DFT results

| Crystal | System | Functional | Remark | log10 of the reactive sticking probability at 300 °C, assuming no blocking by the layer |
|---|---|---|---|---|
| the reaction Rh(acac)(CO)2* → Rh(CH3C(O)CHC(CH2)O)(CO)2* + H* on Rh(211) precovered with 1.7 acac per nm² | 1.78 nm² cell, acac: acetylacetonate | harmonic transition-state theory on optB88-vdW//rev-vdW-DF2 | the same calculation in rev-vdW-DF2 missed its lab check on clean surfaces' barriers; any barrier to entering the layer is left out; may be too fast, as any rise to the separated fragments isn't counted | 0.0 |
| Ru(acac)3* -> Ru(acac)2* + acac* on Ru(0001), CO precoverage 5.7 per nm² | 1.59 nm² cell, acac: acetylacetonate | harmonic transition-state theory on r2SCAN+rVV10//rev-vdW-DF2 | the same calculation in rev-vdW-DF2 missed its lab check on clean surfaces' barriers; the path may rise further; any barrier to entering the layer is left out; only an estimate, as no saddle converged; may be too fast, as any rise to the separated fragments isn't counted | 0.0 |
| CH$_3$OH* → CH$_2$OH* + H* on Mo(321) already carrying 2.7 × 10¹⁴ CH$_2$CHCH$_2$/cm² | slab area 1.11 × 10⁻¹⁴ cm² per cell | harmonic transition-state theory on rev-vdW-DF2 | this method missed its lab check on clean surfaces' barriers; the layer rearranges into a higher form than its reference, and a lower one may exist; any barrier to entering the layer is left out | -2.9 |